Computed values

[r2SCAN] ScAl (Pm-3m), Y solute, rich limits from the elemental reference phases or the onset of spontaneous vacancy formation, neglecting secondary compound phases (remark: this method missed its lab check; this route is in doubt): Q (V_Sc mechanism, equilibrium, Sc-rich, from the most stable site) = 2.80 eV, equilibrium activation energy for diffusion by the Al vacancy mechanism, relative to its most stable site (Sc-rich limit) = 3.46 eV, equilibrium activation energy for diffusion by the Sc vacancy mechanism, relative to its most stable site (Al-rich limit) = 1.82 eV, Q (V_Al mechanism, equilibrium, Al-rich, from the most stable site) = 6.41 eV